Within r2SCAN, a film of Pt2Ge on AlGaN2(000-1) is found to have an interface energy of 1.40 J/m².

Within a dielectric-dependent hybrid with spin–orbit coupling, PbTiO3/KxNa1−xNbO3 (x = 0.5) on a (001) Ba0.5Sr0.5TiO3 substrate is found to have a hole barrier from the first layer into the second of 1.041 eV, a computed first layer's gap of 2.442 eV and a computed second layer's gap of 3.026 eV.

Within r²SCAN with HSE06 band edges, a-ZrO2 with a crystalline AgW overlayer, with 7 interfacial O atoms per nm² (remark: a learned potential made the glass; doubtful) is found to have a hole barrier of 3.179 eV.

Within r²SCAN+rVV10, TaB2(0001)/ZnSnP2(110) is found to have a shortest distance across of 2.44 Å and an interface dipole of 0.07 eV.

1L-PtS2/1L-MoxW1−xTe2 (x = 0.5) was studied in HSE06 with r²SCAN's spin-orbit shift, where its computed lower sheet's gap equals 1.286 eV and its computed upper sheet's gap equals 2.621 eV.

a Na(110) contact on Ba3As14(010) was studied in r²SCAN+rVV10 with HSE06 band edges (remark: this method failed a lab check: a barrier's change between two metals on one substrate), where its electron barrier equals 0.36 eV and its hole barrier equals 1.40 eV.

the interface between Fe(110) and spinel-type ZnGa2O4(001) was studied in r²SCAN+rVV10, where its spacing equals 1.61 Å.

Within r2SCAN, Bi substituting for Si at the type-A CoSi2(111)/Si(111) interface (1.95·10¹⁴ at./cm²) (remark: an idealized interface; this method failed its lab check) is found to have an electron barrier of 0.12 eV and a hole barrier of 0.65 eV.

Within r²SCAN+rVV10, YGe(111)/InSe(0001) [P63/mmc] (remark: this method failed a lab check: work of separation) is found to have a work of separation of 0.54 J/m².

Within HSE06 with spin–orbit coupling, GaAs1−xPx (x = 0.5)/Al0.375Ga0.625P0.6875Sb0.3125 on a (001) GaAs0.5P0.5 substrate is found to have an electron barrier from the first layer into the second of -0.289 eV, a hole barrier from the first layer into the second of -0.394 eV, a computed first layer's gap of 2.005 eV and a computed second layer's gap of 1.322 eV.

Fd-3m MgAl2O4(100) on Im-3m Fe(100) was studied in r²SCAN+rVV10 (remark: an idealized interface; this method failed its lab check), where its inverse interface capacitance with relaxed ions equals 0.1 m²/F and its added equivalent oxide thickness with relaxed ions equals 0.0 Å.

the interface between CuAu(101) and ilmenite-type ZnTiO3(0001) was studied in r²SCAN+rVV10, where its spacing equals 1.91 Å.

a-ZrO2 with a crystalline Hf overlayer, with 2 interfacial O atoms per nm² was studied in r²SCAN with HSE06 band edges (remark: a learned potential made the glass; doubtful), where its hole barrier equals 4.289 eV.

Pnma MoO3(100) on P-3m1 HfSe2(0001) was studied in r²SCAN+rVV10, where its work of separation equals 0.18 J/m², its shortest distance across equals 3.04 Å and its interface dipole equals 0.77 eV.

Within r2SCAN, a film of HfN on Ge(110) is found to have an interface energy of 1.06 J/m².

Within r²SCAN+rVV10, NiTe2(0001)/BeS(110) (remark: this method failed a lab check: work of separation) is found to have a work of separation of 0.28 J/m².